First-principles data

formula & space group & system & method & electron work function [eV] \\
\hline
BaSrAg2Zn2 & P-3m1 & (11-20) surface, 4.6 Å film & optB88-vdW & 2.58 \\